Simulation summary

Sr3NbFe2O9 (P-3m1), neutral Sr vacancy (site 2 of 2), 45-atom cell / r²SCAN+rVV10 / density of states within about 0.4 eV of the Fermi energy 0.097 states/eV per atom / degree of spin polarisation around E_F 32.14 % / total spin magnetic moment of the cell 24.99 Bohr magnetons / maximum atom-resolved spin moment 3.638 Bohr magnetons
BeSiAs₂ (Pmn2₁, no. 31) / DFT (r2SCAN) / V/N 19.1 Å3/atom
ThBrCl (P21/m), S substituting for Br, 1 in 8 / rMS-RPBEl (remark: doubtful: it includes the strain energy of another functional's geometry) / substitution energy E_sub -0.13 eV
Ti₆Ru₄CuRh (I4/mmm, no. 139) / SevenNet-0 (machine-learned potential) / Hill shear modulus 36.73 GPa / aggregate Young's modulus Y (VRH) 103.1 GPa / ω_max(Γ) of the simulation cell 240.5 1/cm / mixing energy relative to Ti₃Ru₂Cu and Ti₃Ru₂Rh in the P4/mmm structure 3.111 meV per atom / ν (Hill average) 0.403 / longitudinal sound velocity v_l (polycrystalline) 5.307 km/s
MgZr₂N₃ (001) (Pnma, no. 62), thickness t = 9.5 Å / hybrid DFT (HSE06) / calculated electronic band gap 0.00 eV
CsKIn₂F₆ (R3, no. 146) / vdW-DF / ΔH_f -2.78 eV atom⁻¹
Ti₂AgAl₃ (P3m1, no. 156) / DFT-PBEsol (remark: without LO-TO splitting) / ω_max(Γ) 329 1/cm
NbPd₆Cu (P4/mmm, no. 123), Co-on-Cu substitution, site fraction 1/4 / SevenNet-l3i5 (machine-learned potential) / substitution energy E_sub 0.89 eV